{"compound": "Si-I", "system": "Al–Al defect pair (Al_Si–Al_Si), net spin 0 μB at charge 0 and 1 μB at charge -1", "method": "HISS", "remark": "such values missed their lab check", "Eem for electron capture at q = 0 (vertical, if radiative) [eV]": 0.38, "vertical photoionisation energy for electron release from charge state -1 [eV]": 1.09, "classical (Franck-Condon) emission energy for radiative hole capture at charge -1 [eV]": 0.33, "vertical photoionisation energy for hole release from charge state 0 [eV]": 1.04}
{"compound": "monoclinic ZrO2", "space_group": "P21/c", "system": "interstitial Zr, net spin 0 μB at charge 0 and 1 μB at charge -1, in a metastable form at charge 0", "method": "HISS", "remark": "a lower electronic state was found; the host also self-traps holes; such values missed their lab check", "classical (Franck-Condon) emission energy for radiative hole capture at charge -1 [eV]": 4.80}
{"compound": "monoclinic HfO2", "space_group": "P21/c", "system": "C on O's site next to Si on Hf's site, on the O site with 4 Hf neighbours at a mean 2.20 Å, net spin 1 μB at charge -1 and 0 μB at charge -2", "method": "r²SCAN", "remark": "one charge is never the lowest (negative U); the host also self-traps holes; such energies were too low in their lab check", "classical (Franck-Condon) emission energy for radiative hole capture at charge -2 [eV]": 1.64, "vertical photoionisation energy for hole release from charge state -1 [eV]": 3.67}
{"compound": "ordered Hf₀.₅Zr₀.₅O₂", "space_group": "Pc, no. 7", "system": "Si at the Hf position, net spin 1 μB at charge +1 and 0 μB at charge 0", "method": "HSE06", "remark": "it has rearranged away from the named sites; such energies were too low in their lab check", "Eem for electron capture at q = +1 (vertical, if radiative) [eV]": 2.98}
{"compound": "rutile (TiO₂)", "system": "Hg at the Ti position, net spin 0 μB at charge 0 and 1 μB at charge -1, in a metastable form at charge 0", "method": "DD-r2SCAN", "remark": "one charge is never the lowest (negative U); depends on the cell's size; such values missed their lab check", "Eem for electron capture at q = 0 (vertical, if radiative) [eV]": 1.65}
{"compound": "cubic In₂O₃", "system": "Te at the O position, net spin 0 μB at charge +2 and 1 μB at charge +1", "method": "DD-r2SCAN", "remark": "one charge is never the lowest (negative U); the host also self-traps holes; such values missed their lab check", "classical (Franck-Condon) emission energy for radiative hole capture at charge +1 [eV]": 1.41}
{"compound": "monoclinic Ga₂O₃", "system": "vacancy–S defect pair (V_O–S_O), on the O site with 3 Ga neighbours at a mean 1.91 Å and the O site with 3 Ga neighbours at a mean 1.91 Å, net spin 0 μB at charge +2 and 1 μB at charge +1, in a metastable form at charge +2", "method": "r²SCAN", "remark": "one charge is never the lowest (negative U); the host also self-traps holes; such energies were too low in their lab check", "classical (Franck-Condon) emission energy for radiative hole capture at charge +1 [eV]": 0.97}
{"compound": "alpha-quartz SiO₂", "space_group": "P3₂21, no. 154", "system": "interstitial F, net spin 0 μB at charge +1 and 1 μB at charge 0, in a metastable form at charge +1", "method": "r²SCAN", "remark": "the same atoms are lower as another defect; one charge would lose its carrier to a band; such energies were too low in their lab check", "Eem for electron capture at q = +1 (vertical, if radiative) [eV]": 1.89, "vertical photoionisation energy for hole release from charge state +1 [eV]": 4.72}
{"compound": "zincblende GaP", "system": "Pt at the Ga position, net spin 2 μB at charge +1 and 3 μB at charge 0", "method": "HISS", "remark": "the spin is unsure; such values missed their lab check", "Eem for electron capture at q = +1 (vertical, if radiative) [eV]": 2.06, "vertical photoionisation energy for electron release from charge state 0 [eV]": 2.37, "classical (Franck-Condon) emission energy for radiative hole capture at charge 0 [eV]": 0.17, "vertical photoionisation energy for hole release from charge state +1 [eV]": 0.48}
{"compound": "zincblende BAs", "system": "Bi at the B position, net spin 0 μB at charge +2 and 1 μB at charge +1", "method": "DD-r2SCAN", "remark": "such values missed their lab check", "Eem for electron capture at q = +2 (vertical, if radiative) [eV]": 1.22, "vertical photoionisation energy for electron release from charge state +1 [eV]": 1.39, "classical (Franck-Condon) emission energy for radiative hole capture at charge +1 [eV]": 0.49, "vertical photoionisation energy for hole release from charge state +2 [eV]": 0.66}
{"compound": "tetragonal SrTiO₃", "space_group": "I4/mcm, no. 140", "system": "Ru at the Ti position, net spin 3 μB at charge +1 and 2 μB at charge 0", "method": "HISS", "remark": "depends on the cell's size; may include a distortion of the host itself; such values missed their lab check", "Eem for electron capture at q = +1 (vertical, if radiative) [eV]": 0.92, "vertical photoionisation energy for electron release from charge state 0 [eV]": 2.90, "classical (Franck-Condon) emission energy for radiative hole capture at charge 0 [eV]": 1.16, "vertical photoionisation energy for hole release from charge state +1 [eV]": 3.13}
{"compound": "zincblende GaAs", "system": "Cl at the As position, net spin 0 μB at charge +2 and 1 μB at charge +1", "method": "HISS", "remark": "one charge is never the lowest (negative U); such values missed their lab check", "Eem for electron capture at q = +2 (vertical, if radiative) [eV]": 0.06, "vertical photoionisation energy for electron release from charge state +1 [eV]": 0.82, "classical (Franck-Condon) emission energy for radiative hole capture at charge +1 [eV]": 0.90, "vertical photoionisation energy for hole release from charge state +2 [eV]": 1.66}
{"compound": "wurtzite AlN", "space_group": "P63mc", "system": "Ga on Al's site next to a vacancy of Al, net spin 2 μB at charge -1 and 1 μB at charge -2", "method": "HSE06", "remark": "such energies were too low in their lab check", "Eem for electron capture at q = -1 (vertical, if radiative) [eV]": 2.52, "vertical photoionisation energy for electron release from charge state -2 [eV]": 3.89, "classical (Franck-Condon) emission energy for radiative hole capture at charge -2 [eV]": 1.70, "vertical photoionisation energy for hole release from charge state -1 [eV]": 3.08}
{"compound": "rocksalt MgO", "system": "Na at the Mg position, net spin 1 μB at charge 0 and 0 μB at charge -1", "method": "HSE06", "remark": "such energies were too low in their lab check", "Eem for electron capture at q = 0 (vertical, if radiative) [eV]": 5.19, "vertical photoionisation energy for hole release from charge state 0 [eV]": 1.35}
{"compound": "α-Al₂O₃", "system": "Re at the Al position, net spin 2 μB at charge 0 and 1 μB at charge -1", "method": "DD-r2SCAN", "remark": "such values missed their lab check", "Eem for electron capture at q = 0 (vertical, if radiative) [eV]": 1.84, "vertical photoionisation energy for electron release from charge state -1 [eV]": 4.22, "classical (Franck-Condon) emission energy for radiative hole capture at charge -1 [eV]": 5.93, "vertical photoionisation energy for hole release from charge state 0 [eV]": 8.31}
{"compound": "zincblende GaSb", "system": "Cu at the Ga position, net spin 1 μB at charge -1 and 0 μB at charge -2", "method": "DD-r2SCAN", "remark": "depends on the cell's size; such values missed their lab check", "Eem for electron capture at q = -1 (vertical, if radiative) [eV]": 0.40, "vertical photoionisation energy for electron release from charge state -2 [eV]": 0.46, "classical (Franck-Condon) emission energy for radiative hole capture at charge -2 [eV]": 0.25, "vertical photoionisation energy for hole release from charge state -1 [eV]": 0.31}